compound  space group  system  functional  remark  result  experiment
BiMg8(100) slab  I4/mmm  14.6 Å film  HSE06  -  vacuum work function 3.43 eV  -
AuSn  Pnma  -  LDA  doubtful: it includes the strain energy of another functional's geometry  enthalpy of formation -0.20 eV per atom  AuSn (NiAs type, P63/mmc): formation enthalpy -30.1 kJ/mol (298 K)
GaO3Sc  C2/c  H replacing O (H_{O}) (next to 1 Ga and 2 Sc), 1 in 24  r2SCAN+D3(BJ)  -  total spin moment per cell 1 μ_B; maximum site-projected spin moment 0.130 μ_B  -
La4YSn3  I4/mcm  (101) surface, 11.1 Å film  r²SCAN  -  vacuum work function 3.05 eV  -